- InSe [P63/mmc], on the lattice of InTe: MS2 (remark: doubtful) mean Fermi velocity 4.965 10⁵ m/s
- TiIn [Pm-3m, no. 221]: GGA-PBEsol mean Fermi velocity 2.367 10⁵ m/s, spin polarisation near the Fermi level 4.53 %
- TlGaTe2 [R-3m, no. 166]: r²SCAN (remark: doubtful) mean Fermi velocity 6.855 10⁵ m/s
- NbN [Fm-3m, no. 225]: r²SCAN (remark: doubtful) mean Fermi velocity 8.497 10⁵ m/s
- GaBNSb [Pmm2, no. 25], at 6 gigapascals: revPBE (remark: doubtful) mean Fermi velocity 7.950 10⁵ m/s
- delafossite PdCoO2 [R-3m, no. 166]: GGA-PBEsol mean Fermi velocity 5.238 10⁵ m/s
- ScNbMnCo [P4mm, no. 99]: GGA-PBEsol mean Fermi velocity 2.870 10⁵ m/s
- RuNiSi2 [P4/mmm, no. 123]: GGA-PBEsol (remark: doubtful) mean Fermi velocity 4.836 10⁵ m/s
- FePt2Ni [P4/mmm, no. 123]: GGA-PBEsol mean Fermi velocity 3.488 10⁵ m/s, spin polarisation near the Fermi level -53.65 %, largest spin moment on one atom 3.101 μB
- TiTaN2 [P4/mmm]: r²SCAN (remark: doubtful) mean Fermi velocity 8.117 10⁵ m/s
- L12 PdCu3 [Pm-3m, no. 221]: MS2 (remark: doubtful) mean Fermi velocity 6.068 10⁵ m/s
- RuWC2 [P3m1, no. 156]: r²SCAN mean Fermi velocity 3.288 10⁵ m/s
- CaZnSn2 [P4/mmm, no. 123]: LAK (remark: doubtful) mean Fermi velocity 7.181 10⁵ m/s
- ZrN [P6_3/mmc, no. 194], uniaxial [0001] strain of -1%: DFT-LDA (remark: doubtful) mean Fermi velocity 4.759 10⁵ m/s
- L11 NiCu: r²SCAN mean Fermi velocity 3.711 10⁵ m/s
- Pd3Rh [Pm-3m, no. 221]: GGA-PBEsol (remark: doubtful) mean Fermi velocity 2.611 10⁵ m/s
- Cu3Au-type PdAu3: GGA-PBE mean Fermi velocity 8.205 10⁵ m/s
- MnCuCd2 [P4/mmm, no. 123]: GGA-PBE (remark: doubtful) mean Fermi velocity 4.895 10⁵ m/s
- B2 IrAl [Pm-3m]: revTPSS mean Fermi velocity 4.784 10⁵ m/s
- hcp Mg, at 1.5 gigapascals: r²SCAN (remark: doubtful) mean Fermi velocity 9.191 10⁵ m/s
- CdPbAs2 [P-4m2, no. 115], at 4 gigapascals: DFT-LDA mean Fermi velocity 4.413 10⁵ m/s
- WC [P6_3mc, no. 186], in the WN lattice: rev-vdW-DF2 mean Fermi velocity 3.833 10⁵ m/s, elastic constant C11 468.7 GPa, elastic constant C12 238.3 GPa, elastic constant C13 243.7 GPa, elastic constant C33 663.9 GPa, elastic constant C44 -11.47 GPa
- SiSn [Pm-3m, no. 221]: GGA-PBEsol mean Fermi velocity 13.64 10⁵ m/s, energy relative to the P-3m1 structure 163.6 meV/atom
- Sb [P63/mmc]: SCAN mean Fermi velocity 10.43 10⁵ m/s
- hexagonal close-packed Zn: GGA-PBEsol mean Fermi velocity 14.65 10⁵ m/s
- SnGe [C2/m, no. 12], +4.5% biaxial strain parallel to (010): GGA-PBEsol (remark: doubtful) mean Fermi velocity 9.355 10⁵ m/s
- NiSc [Pm-3m, no. 221], -1.5% biaxial strain parallel to (001): WC mean Fermi velocity 6.074 10⁵ m/s
- Fe3Al [Fm-3m, no. 225], at 5 gigapascals: GGA-PBEsol mean Fermi velocity 2.301 10⁵ m/s, largest spin moment on one atom 2.260 μB; vs measured: Fe3Al (D03, Fm-3m) at ambient pressure: ordered moment 2.14 μB (for Fe, the other Fe site, not Fe1)
- AsSb [P4/mmm]: r²SCAN+rVV10 (remark: doubtful) mean Fermi velocity 14.60 10⁵ m/s
- PdAgCuSb [P3m1, no. 156]: RPBE (remark: doubtful) mean Fermi velocity 7.571 10⁵ m/s
- Li2LaAl [Fm-3m, no. 225]: WC (remark: doubtful) mean Fermi velocity 3.615 10⁵ m/s
- AgBi3 [Pm-3m, no. 221]: GGA-PBE (remark: doubtful) mean Fermi velocity 5.887 10⁵ m/s